According to GGA-PBEsol, ZrO2:(Nb,N) in the polar Pca2₁ phase, 6.25% cation-site Nb and 3.12% anion-site N (no applied stress, one SQS realization with cell contents Zr30Nb2O62N2) has a mean static dielectric constant at fixed strain of 27.6, a static relative permittivity ε_r along the long axis a at constant strain of 23.0, a κ along b (static, fixed strain) of 30.2 and a polar-axis (c) static dielectric constant, strain-clamped of 29.7. At the r²SCAN+rVV10 level, Hf0.5Zr0.5O2 with the monoclinic P21/c structure and 12.5% cationic substitution by Ce (no applied stress, one SQS realization with cell contents Hf14Zr14Ce4O64) (remark: not checked against measurements) shows a VRH bulk modulus of 151 GPa and a G_H of 80 GPa. According to r²SCAN-D4//ωB97X-D3(BJ), the electron-induced cleavage of a free Mo(NH2)3 molecule into neutral Mo(NH2)2, the NH2⁺ fragment ion and 2 outgoing electrons (remark: not checked against measurements) has a thermochemical threshold at 0 K of 14.54 eV. At the r²SCAN level, an O atom (bonded to 2 Ga and 1 Zn; 1.91 Å from the defect) at interstitial H (charge -1; as a hydroxyl; nearest metals Ga at 2.4 Å, Zn at 2.4 Å, Ga at 2.7 Å, Ga at 2.8 Å and Ga at 2.8 Å) in amorphous Ga-Zn oxide (Ga:Zn = 1:1) (remark: not checked against measurements; a learned potential made the glass; metals trap two of the electrons, and in HSE06 such forms are almost never as stable as charge +1; includes a lasting rearrangement of the glass; without the cell's charged background, about 0.2 eV higher per unit of positive charge; with the core hole its sign may differ) shows an initial-state O 1s core-level binding energy shift relative to the O average in the defect-free film of 0.06 eV and a ΔE_B(O 1s, initial state) with respect to the same site in the defect-free cell of 0.44 eV.